DFT results

At the DFT-PBEsol level, substitutional Ta on the Zr site (TaZr) (site 2 of 2) in HfZr2TiN4 in P3m1, no. 156 (sublattice concentration 1/8) shows a DOS near EF (about ±0.4 eV) of 0.300 states/eV per atom. At the DFT-r2SCAN level, TiVFeCo in F-43m, no. 216 (remark: doubtful) shows a DOS near EF (about ±0.4 eV) of 0.784 states/eV per atom, a spin polarization P close to the Fermi level of 52.88 % and a largest atomic spin magnetic moment of 1.622 μ_B. According to PET-OMAD-S (machine-learned potential), In substituting for Nb in Nb4N5 in I4/m (1 in 16) has a substitution energy E_sub of 4.53 eV. At the DFT-HSE06 level, the (11-20) Mg5Zn surface in P-6m2, no. 187 (9.4 Å thick) shows a calculated band-gap energy of 0.00 eV. At the HISS level, the (11-20) RuTlTeO6 surface in P312, no. 149 (7.9 Å thick) (remark: doubtful: it includes the strain energy of another functional's geometry) shows a surface formation energy of 1.00 J m⁻². According to DFT-PBEsol, Li4TeSeO8 in P2221 has a transverse sound velocity vt of the polycrystalline aggregate of 3.225 km/s and an elastic Debye temperature θD of 490.1 K. According to DFT-r2SCAN, substitutional Cd on the Pd site (CdPd) (site 2 of 3) in Mg2Pd3Sn2 in R3m, no. 160 (sublattice concentration 1/12) (remark: doubtful) has a substitution energy E_sub of 1.91 eV. According to DFT-PBEsol, InGaAl3Sb5 in P1, no. 1 has a calculated largest spacing between adjacent energy levels near the Fermi level of 0.672 eV and a calculated gap between the highest occupied and lowest unoccupied levels of 0.672 eV. According to G0W0+BSE, a 2D sheet of CdGeBr4 in C2/m, no. 12 (1-layer) has a binding energy Eb of the lowest-energy direct exciton of 1.236 eV and an E_opt (first bright exciton) of 4.209 eV. According to DFT-PBEsol, the (100) Y2Pt2In surface in P4/mbm, no. 127 (3.8 Å thick) has a work function of 2.88 eV. According to AM05+SOC, Ba substituting for La in MgLaRhGe2 in I-4m2 (1 in 5) (remark: doubtful: it includes the strain energy of another functional's geometry) has a substitution energy E_sub of 1.61 eV. At the DFT (LDA) level, neutral antisite Fe on the Nb sublattice (FeNb) in NbFeCo4 in F-43m, no. 216 (supercell of 24 atoms) shows a DOS near EF (about ±0.4 eV) of 1.362 states/eV per atom, a spin polarization P close to the Fermi level of -50.69 %, a net magnetic moment of the simulation cell (spin only) of 32.18 μ_B and a largest atomic spin magnetic moment of 2.756 μ_B. At the HISS level, the (110) Pt2Ni3Al5 surface in P4/mmm, no. 123 (6.3 Å thick) shows a work function of 4.95 eV. According to DFT-PBEsol, Sr3SiO5 (tristrontium silicate) in P4/ncc, no. 130 has an enthalpy of formation of -3.04 eV/atom. According to r2SCAN0, Ta3Nb2V2N7 in P3m1, no. 156 (remark: doubtful) has a calculated largest spacing between adjacent energy levels near the Fermi level of 0.204 eV and a calculated gap between the highest occupied and lowest unoccupied levels of 0.204 eV. According to DFT-r2SCAN, the (100) NiCu2Si surface in I-4m2, no. 119 (9.0 Å thick) has a surface formation energy of 1.71 J m⁻².